DFT results

Q: What does DFT-r2SCAN give for a Ga atom (bonded to 5 O; 3.45 Å from the defect) at interstitial H (charge +1; as a hydroxyl; nearest metals In at 2.5 Å, Ga at 2.5 Å, In at 2.6 Å, Ga at 3.0 Å and Ga at 3.0 Å) in amorphous indium gallium zinc oxide with an atomic ratio of In:Ga:Zn = 1:2:1 (remark: not checked against measurements; a learned potential made the glass; includes a lasting rearrangement of the glass; without the cell's charged background, about 0.2 eV higher per unit of positive charge; with the core hole its sign may differ)?
A: The initial-state Ga 1s core-level shift (CLS) from the mean Ga binding energy in the defect-free film is 0.08 eV and the initial-state Ga 1s core-level binding energy shift relative to the same atom in the defect-free structure is 0.12 eV.

Q: What does DFT-r2SCAN give for a Ga atom (bonded to 4 O; 3.97 Å from the defect) at interstitial H (charge +1; as a hydroxyl; nearest metals Zn at 2.5 Å, Ga at 2.5 Å, In at 2.6 Å, Zn at 2.6 Å and In at 2.9 Å) in a-InGaZnO₄ (remark: not checked against measurements; a learned potential made the glass; includes a lasting rearrangement of the glass; without the cell's charged background, about 0.2 eV higher per unit of positive charge; with the core hole its sign may differ)?
A: The initial-state Ga 1s core-level shift (CLS) from the mean Ga binding energy in the defect-free film is 0.17 eV and the initial-state Ga 1s core-level binding energy shift relative to the same atom in the defect-free structure is 0.03 eV.

Task: estimate the DFT-r2SCAN result for a Ga atom (bonded to 4 O; to 5 O without the defect; 3.53 Å from the defect) at an O vacancy (charge 0; the missing O was bonded to 1 In and 2 Ga; nearest metals Ga at 1.6 Å, Ga at 1.8 Å, In at 2.2 Å, Ga at 3.2 Å and Ga at 3.5 Å) in a-In-Ga-O (cation ratio In:Ga = 1:2) (remark: not checked against measurements; a learned potential made the glass; with the core hole its sign may differ).
Answer: initial-state Ga 1s core-level shift (CLS) from the mean Ga binding energy in the defect-free film 0.09 eV and initial-state Ga 1s core-level binding energy shift relative to the same atom in the defect-free structure 0.27 eV

Q: What does DFT-r2SCAN give for a Ga atom (with a share of the trapped electrons; neighbours O at 1.84, 1.89 and 2.01 Å; nearest metal Ga at 2.42 Å; 2.49 Å from the defect) at an O vacancy holding one H (charge -1; as H on metal; the missing O was bonded to 3 Ga; nearest metals Ga at 1.8 Å, Ga at 2.4 Å, Ga at 2.5 Å, Ga at 2.6 Å and Zn at 3.0 Å) in a-Ga-Zn-O (cation ratio Ga:Zn = 2:1) (remark: not checked against measurements; a learned potential made the glass; metals trap two of the electrons, and in HSE06 such forms are almost never as stable as charge +1; without the cell's charged background, about 0.2 eV higher per unit of positive charge; with the core hole its sign may differ)?
A: The initial-state Ga 1s core-level shift (CLS) from the mean Ga binding energy in the defect-free film is -0.11 eV and the initial-state Ga 1s core-level binding energy shift relative to the same atom in the defect-free structure is -0.10 eV.

Task: estimate the DFT-r2SCAN result for a Ga atom (with a share of the trapped electrons; neighbours O at 1.91, 1.93 and 2.07 Å; nearest metal Ga at 2.58 Å; 1.48 Å from the defect) at an O vacancy (charge 0; the missing O was bonded to 3 Ga; nearest metals Ga at 1.5 Å, Ga at 1.7 Å, Ga at 2.2 Å, Ga at 3.3 Å and Ga at 3.5 Å) in a-Ga₂O₃ (remark: not checked against measurements; a learned potential made the glass; with the core hole its sign may differ).
Answer: initial-state Ga 1s core-level shift (CLS) from the mean Ga binding energy in the defect-free film 0.42 eV and initial-state Ga 1s core-level binding energy shift relative to the same atom in the defect-free structure 0.06 eV

Task: estimate the DFT-r2SCAN result for a Ga atom (bonded to 4 O; 3.88 Å from the defect) at an O vacancy (charge +2; the missing O was bonded to 2 In and 1 Ga; nearest metals In at 2.2 Å, Ga at 2.9 Å, Zn at 3.2 Å, In at 3.4 Å and Ga at 3.8 Å) in amorphous indium gallium zinc oxide with an atomic ratio of In:Ga:Zn = 2:1:1 (remark: not checked against measurements; a learned potential made the glass; without the cell's charged background, about 0.2 eV higher per unit of positive charge; with the core hole its sign may differ).
Answer: initial-state Ga 1s core-level shift (CLS) from the mean Ga binding energy in the defect-free film 0.28 eV and initial-state Ga 1s core-level binding energy shift relative to the same atom in the defect-free structure 0.11 eV

Q: What does DFT-r2SCAN give for a Ga atom (bonded to 4 O; to 5 O without the defect; 3.39 Å from the defect) at an O vacancy (charge +2; the missing O was bonded to 2 In and 2 Ga; nearest metals Ga at 2.0 Å, In at 2.4 Å, In at 3.0 Å, Ga at 3.1 Å and In at 3.3 Å) in a-In-Ga-O (cation ratio In:Ga = 1:5) (remark: not checked against measurements; a learned potential made the glass; includes a lasting rearrangement of the glass; without the cell's charged background, about 0.2 eV higher per unit of positive charge; with the core hole its sign may differ)?
A: The initial-state Ga 1s core-level shift (CLS) from the mean Ga binding energy in the defect-free film is -0.07 eV and the initial-state Ga 1s core-level binding energy shift relative to the same atom in the defect-free structure is -0.04 eV.

Q: What does DFT-r2SCAN give for a Ga atom (bonded to 4 O; 3.17 Å from the defect) at interstitial H (charge +1; as a hydroxyl; nearest metals Ga at 2.4 Å, Zn at 2.4 Å, Zn at 2.4 Å, Zn at 2.7 Å and Zn at 2.9 Å) in a-Ga-Zn-O (cation ratio Ga:Zn = 1:2) (remark: not checked against measurements; a learned potential made the glass; includes a lasting rearrangement of the glass; without the cell's charged background, about 0.2 eV higher per unit of positive charge; with the core hole its sign may differ)?
A: The initial-state Ga 1s core-level shift (CLS) from the mean Ga binding energy in the defect-free film is 0.12 eV and the initial-state Ga 1s core-level binding energy shift relative to the same atom in the defect-free structure is 0.16 eV.